formula; symmetry; system; theory; remark; result
the aqueous cleavage of the Si-Ge bond of Si(GeH3)2(OH)-GeH3 (a cluster model of SiGe) by HF with H3O⁺; -; 3 further explicit waters, etchant at 1 mol/L, its parts already together, associative path; PBE0-D3(BJ)/SMD//B3LYP-D4; "this method missed its lab check; in ωB97M-V/SMD it lies below a neighboring minimum, so is no barrier from that side"; G_rel of the 3rd TS (2 H transfers, T = 25 °C, separated reactants as reference) 83.6 kJ mol⁻¹
α-cristobalite SiO2(101) with 4.9 single silanols per nm²; -; "reaction O-Al(OMe)2* + H2O → O-Al(OH)(OMe)* + MeOH (co-reactant's ligand exchange; following O-H* + Al(OMe)3 → O-Al(OMe)2* + MeOH; the grafted Al is bonded to one O and one OH of the surface), 1.63 nm² cell"; transition-state theory on HSE06-D3(BJ)//r²SCAN+rVV10 with a CCSD(T) cluster correction; "r2SCAN+rVV10 missed its lab check on barriers; the products lie above the transition state"; "log10 of the number of barrier crossings per second per free site from the gas at 1 Torr and 400 °C 4.8; log10 k for the surface reaction of the adsorbed reactant (k in s⁻¹, 100 °C) 7.3; log10 k for the surface reaction of the adsorbed reactant (k in s⁻¹, 200 °C) 8.2; log10 k for the surface reaction of the adsorbed reactant (k in s⁻¹, 300 °C) 8.8; log10 k for the surface reaction of the adsorbed reactant (k in s⁻¹, 400 °C) 9.3"
a-InGaZnO (In:Ga:Zn = 2:3:1); -; "O atom (bonded to 3 Ga; 3.34 Å from the defect) at interstitial H (charge -1; as H on metal; nearest metals Ga at 1.6 Å, In at 1.9 Å, Ga at 2.9 Å, In at 3.3 Å and Ga at 3.4 Å)"; LAK on r²SCAN geometries; "such values missed their lab check; a learned potential made the glass; usually not the lowest form at this charge; includes a lasting rearrangement of the glass"; ¹⁷O NMR quadrupolar coupling parameter C_Q 6.05 MHz
single Ta adatom at an A step (with a square microfacet) of Rh(111); -; -; PBEsol; "the same calculation in r2SCAN+rVV10 missed its lab check on metal adatoms; the adatom is metastable, as it's lower once it enters or rearranges the surface"; adatom adsorption energy at the lower step edge, referenced to the isolated atom (negative if bound) -10.004 eV
ScI3 adsorbed on Al/Sc-terminated Al3Sc(111) precovered with 5.2 C2H5 per nm²; -; 1.16 nm² cell; optB88-vdW//rev-vdW-DF2; the same calculation in rev-vdW-DF2 missed its lab check on clean surfaces; binding energy to the surface (negative if bound) -1.59 eV
the third transition state in the aqueous cleavage of the Si-O bond of SiF3-OSiH3 (a cluster model of SiO2) by H3PO4; -; "no further explicit waters, etchant at 1 mol/L, associative path; at this point: Si-O breaks"; ωB97M-V/SMD//B3LYP-D4; -; "Si(central)–O(leaving) Wiberg index 0.18; intrinsic atomic orbital (IAO) charge on the Si center 2.11 e; leaving-oxygen IAO charge -0.88 e"
bare (111)-oriented silver surface; -; ordered monolayer of the phosphonic acid C4H11O3P (R-PO(OH)2 → RPO3* + H2, R = butyl); r²SCAN+rVV10 on rev-vdW-DF2 geometries; "not checked against measurements; a small difference, which magnifies errors"; "ΔE per added molecule (3.47 → 3.97 molecules/nm², ΔE < 0 favorable) 1.0 eV; ΔE per added molecule (3.97 → 4.63 molecules/nm², ΔE < 0 favorable) 0.5 eV"
normal Hf-O bond at the orthorhombic Hf0.5Zr0.5O2(100)/amorphous Al2O3 interface; -; 0.0 Å into the amorphous Al2O3 from interface 1, total charge 0, reaction: among the atoms of Hf-O + H2, a step that breaks Hf-O and H-H and forms Zr-H, Al-H and O-H; HSE06 + transition-state theory with a kT/h prefactor; "one path at one site in one model; a more direct path may be much lower; more than one step, with one saddle converged; not checked against measurements"; "log10 of the ZPE-corrected forward rate constant in s⁻¹ at 125 °C -12.2; log10 of the ZPE-corrected forward rate constant in s⁻¹ at 400 °C -1.7; log10 kr (s⁻¹, ZPE-corrected, T = 125 °C) -3.8; log10 kr (s⁻¹, ZPE-corrected, T = 400 °C) 3.3"
free-standing ZrO2 slab (parent phase: tetragonal P42/nmc, orientation: (101), cation layers: 6); -; indexed on a 3.6 × 3.6 × 5.2 Å cell, bare, doped with 1 La for Zr and 1 F for O per 45 Å² cell, dopants in the outermost cation layer; r²SCAN on r²SCAN+rVV10 geometries; the same calculation in r2SCAN+rVV10 missed its lab check; ΔE_seg referenced to the film's central layers (negative if exothermic) -1.944 eV per La
bixbyite In2O3; Ia-3; Te on O's site, charge +1, spin 1/2, about C1 symmetry, nucleus: In with 6 O at 2.12 to 2.25 Å, 4.24 Å from the atom with the most spin; DD-PBE0 on HSE06 geometries; this charge is never the stable one; "CQ(¹¹⁵In) 152 MHz; spin-up minus spin-down electron count in the atom's Voronoi cell 0.007 electrons"
rutile GeO2:Sb (P42/mnm) with Sb_Ge on 4.17% of Ge sites, 1.5×10²¹ cm⁻³; -; periodic array of neutral dopants, at the undoped r2SCAN lattice, no spin-orbit coupling; LAK on r²SCAN geometries; not checked against measurements; "doped-to-undoped band velocity ratio at the Fermi surface, corrected for supercell band folding 1.02; spectral weight of the unfolded band at the Fermi surface 92 %; relative Sb weight in the band's Fermi-surface states 8.9 %; host band weight on the substitution site before doping (at the Fermi surface) 2.4 %"
reactant complex of the gas-phase oxidative addition Rh(Me-amd)(CO)2 + SiH2Cl2 → RhH(Me-amd)(SiHCl2)(CO)2; -; "singlet; Me-amd: N,N'-dimethylacetamidinate"; ωB97X-D3(BJ); -; "interatomic distance R(Si-H) for the bond cleaved during the reaction 1.47 Å; Si-H MBO (bond broken on reaction) 0.93; r(Rh–Si) for the bond made in the reaction 3.56 Å; Mayer bond order of the Rh–Si bond formed in the reaction 0.03; r(Rh–H) for the bond made in the reaction 2.93 Å; Mayer bond order of the Rh–H bond formed in the reaction 0.00"
gaseous LaCl2(OEt); -; name: dichloro(ethoxo)lanthanum; ωB97M-V//ωB97X-D3(BJ); -; "O 2p contribution to the orbital from which the electron is removed in vertical ionisation 63 %; H 1s contribution to the orbital from which the electron is removed in vertical ionisation 15 %; Cl 3p contribution to the orbital from which the electron is removed in vertical ionisation 11 %; C 2p contribution to the orbital from which the electron is removed in vertical ionisation 7 %; r.m.s. radius of the orbital that loses an electron on vertical ionisation 1.9 Å"
Al7BN8; Cm; Li on Al's site, an ordered alloy, on the 4b site with 4 N neighbours at a mean 1.90 Å; r²SCAN; this charge state isn't settled; "nearest-neighbour distance dNN of Li (neighbour: N), charge +4 1.95 Å; Li off-site displacement, q = +4 1.46 Å; nearest-neighbour distance dNN of Li (neighbour: N), charge +1 1.85 Å; Li off-site displacement, q = +1 0.25 Å; nearest-neighbour distance dNN of Li (neighbour: N), charge -1 1.90 Å; Li off-site displacement, q = -1 0.08 Å"
the reaction Al(hfac)(CH3)2* → Al(hfac)(CH3)* + CH3* on Al/Cu-terminated θ-CuAl2(101); -; hfac: hexafluoroacetylacetonate; harmonic transition-state theory on RPBE//rev-vdW-DF2; "the barrier may be far too high, as the top wasn't joined to the reactant; no saddle, as the path falls straight to the products"; "log10 of the reverse rate constant in s⁻¹ at 300 °C, per site at unit coverages -0.9; log10 of the probability of reaction per surface impingement from the gas at 300 °C -18.1"
bare (100)-oriented copper surface; -; ordered monolayer of the alcohol C18H38O (R-OH → RO* + ½ H2, R = octadecyl), 4.51 molecules per nm², 2 per cell; rev-vdW-DF2; "this kind of calculation missed its lab check; such changes were mostly too negative"; coating-induced work function change -1.52 eV
β-Si3N4(0001) with 6.0 NH2 and 6.0 NH per nm²; -; "band of the wag of NH2 bonded to Si (mixed with the bend of NH bonded to two Si; one mode per cell) at the reacting site after the step Ru(chd)(CO)3 → Ru(chd)(CO)2* + CO (chd = 1,3-cyclohexadiene), 1.5 nm² cell"; PBEsol; "not checked against measurements; the product may have lower forms; less sure, as it couples to atoms that were held"; infrared intensity I⊥ (per cell, field perpendicular to the surface plane) 5.2 km/mol
amorphous In-Ga oxide (In:Ga = 2:1); -; "O atom (bonded to 3 In and 1 Ga; 2.97 Å from the defect) at an O vacancy holding one H (charge +1; as H on metal; the missing O was bonded to 2 In and 1 Ga; nearest metals Ga at 1.9 Å, In at 2.1 Å, In at 2.2 Å, In at 3.4 Å and In at 3.6 Å)"; r²SCAN; "such values missed their lab check; a learned potential made the glass"; "¹⁷O NMR quadrupolar coupling parameter C_Q -3.13 MHz; electric-field-gradient (EFG) asymmetry η 0.51"
HfF4(100); -; ligand transfer F* + SnCl4 → Cl* + SnFCl3, which hands Cl to a top Hf atom (originally bonded to 6 F), 1.52 nm² cell; r²SCAN+rVV10; -; "zero-point correction to the activation barrier from the adsorbed state 0.00 eV; ZPE correction to ETS (referenced to separated reactants) 0.03 eV; zero-point energy change upon adsorption prior to reaction 0.03 eV; ZPE(separated products) − ZPE(separated reactants) 0.00 eV"
diamond cubic Si; -; Li_{i}–Au_{Si} center, charge 0, spin 1, about C3v symmetry, nucleus: Si with 3 Si at 2.35 to 2.36 Å, 1 Au at 2.45 Å and 1 Li at 2.70 Å, 2.45 Å from the atom with the most spin, mean of 3 alike; HSE06; "the ground state is unsure; the isotropic part lacks core polarization"; "²⁹Si Fermi contact term -55.8 MHz; ²⁹Si dipolar hyperfine coupling T (A∥ = a_iso + 2T) -14.7 MHz"
amorphous In-Ga-Zn oxide (In:Ga:Zn = 1:1:2); -; Ga atom (bonded to 4 O at 1.79 to 1.92 Å), defect-free, quenched sample 7; LAK on r²SCAN geometries; "such values missed their lab check; a learned potential made the glass"; nuclear quadrupole coupling constant C_Q of ⁷¹Ga 27.0 MHz
amorphous In-Ga-Zn oxide (In:Ga:Zn = 1:4:1); -; "O atom (neighbours Ga at 1.91 Å (which has 5 O), In at 2.06 Å (5 O), In at 2.15 Å (5 O); 3.54 Å from the defect) at an O vacancy (charge 0; the missing O was bonded to 1 In, 2 Ga and 1 Zn; nearest metals Ga at 1.5 Å, Zn at 1.8 Å, In at 2.3 Å, Ga at 2.8 Å and Zn at 3.1 Å)"; r²SCAN with half a core hole; "such values missed their lab check; a learned potential made the glass"; "O K-edge absorption onset shift relative to the same atom without the defect -0.43 eV; ΔE_centroid (O K-edge XAS, relative to the same atom without the defect) 0.33 eV"
•Ge≡Ge3 defect near the HfO2/Ge(001) interface; -; 0.6 Å into the Ge from interface 1, the upper (001) face of Ge against HfO2, total charge +1, reaction: Ge-H + H on an anion → bare Ge + H2; r²SCAN; "one path at one site in one model; an end point may not be fully relaxed; more than one step, with one saddle converged; not checked against measurements"; ETS − EIS 2.25 eV
F-43m phase of SiGe with Mn-for-Si substitution at 6.25% of the Si positions (doping level 1.5×10²¹ cm⁻³); -; ordered alloy, periodic array of neutral dopants, at the undoped r2SCAN lattice, no spin-orbit coupling; HSE06 on r²SCAN geometries; "not checked against measurements; its carriers are neither clearly free nor bound; the valence band edge is ill-defined"; "⟨E⟩ − E_VBM of the lowest minority-spin Mn d conduction-band level 2.19 eV; bottom of the lowest minority-spin Mn d level in the conduction band, above the valence band edge 2.05 eV; top of the lowest minority-spin Mn d level in the conduction band above the valence band edge 2.32 eV; occupancy of the lowest Mn d level in the conduction band, minority spin 0.0 %; percentage of the lowest minority-spin Mn d level in the conduction band residing on Mn 50 %"
cubic Y2O3; -; Zr_{Y}, on the Y site with 6 O neighbours at a mean 2.28 Å, net spin 0 μB at charge +1 and 1 μB at charge 0, in a metastable form at charge +1; HSE06; "from an extrapolated curve; such values missed their lab check"; "Franck–Condon shift dFC in charge state 0, from the geometry of charge state +1 1.04 eV; Huang–Rhys factor in charge state 0, starting from the geometry of charge state +1 25"
interstitial oxygen near the interface between amorphous SiO2 and the underlying amorphous InGaZnO4; -; 5.1 Å into the amorphous InGaZnO4 from interface 1, bonded to 1 O at charge +2, bonded to 1 Ga + 1 In + 1 Zn at charge 0; r²SCAN; "one site in one model; a metastable level in HSE06; the glass itself may hold the carrier; includes a wider rearrangement of the stack; not converged with the cell's size; its depth differs with its charge; the same calculation in HSE06 missed its lab check"; trap energy ET − EV for the +2/+1 transition, with respect to the a-InGaZnO4 valence band 0.93 eV
(0001)-oriented AlN with three-quarters of a monolayer of fluorine atoms, referenced to the topmost aluminum layer; -; "C atom (in CH3; bonded to 3 H, and to Al of the surface) of reacted InMe3 (split into C2H6In (on Al and F) and CH3 (on Al)), coverage 1.00 per nm²"; r²SCAN ΔSCF on r²SCAN+rVV10 geometries; "not checked against measurements; the slab has an unscreened polarization field; other products may be lower"; "ΔEB(C 1s) relative to gas-phase TMIn (C bound to 3 H and In) -0.77 eV; ground-state (initial-state) contribution to the C 1s binding-energy shift relative to C bonded to 3 H and In in gaseous InMe3 0.14 eV; screening contribution to the C 1s binding-energy shift relative to C bonded to 3 H and In in trimethylindium vapour -0.91 eV"
diffusion of F interstitials along the Σ3 (111) symmetric tilt boundary with [1-10] tilt axis in CsCl-type RhAl; -; -; RPBE; not checked against measurements; segregation energy referenced to the identical defect in bulk RhAl (negative values favor segregation) -1.86 eV
WSi2; No. 139; V_W–He complex, He next to 10 Si and 4 W; r²SCAN; rough, from a coarse k-mesh; trace of the relaxation volume tensor 0.3 Å^3
GeO2-on-germanium system with (001) substrate orientation; -; mean line of the regular Ge atoms inside the Ge in a stack; PBEsol on HSE06 geometries; one small model of the interface; spread (standard deviation) of initial-state 2p core-level shifts among germanium atoms 0.04 eV
hexagonal La2O3; P-3m1; Ge on La's site next to N on O's site, charge +1, spin 1/2, on the O site with 4 La at a mean 2.39 Å, about C1 symmetry, nucleus: La with 6 O at 2.33 to 2.64 Å and 1 N at 3.26 Å, 3.26 Å from the atom with the most spin; HSE06; "this charge is never the stable one; the isotropic part lacks core polarization"; "smallest-magnitude principal value of the ¹³⁹La hyperfine tensor -3.84 MHz; ¹³⁹La A-tensor principal component (intermediate in magnitude) -6.42 MHz; eigenvalue of the ¹³⁹La hyperfine interaction tensor with the largest absolute value -6.55 MHz"
baddeleyite-type HfO2; -; Y_{Hf}–Ta_{Hf} center, charge +1, spin 1/2, about C1 symmetry, nucleus: Ta with 7 O at 1.90 to 2.20 Å, part of the defect, 3.71 Å from the atom with the most spin; DD-PBE0 on HSE06 geometries; "transition-metal guests' couplings missed their lab check; the isotropic part lacks core polarization"; dipolar hyperfine coupling constant of ¹⁸¹Ta (T in A∥ = a_iso + 2T) 0.17 MHz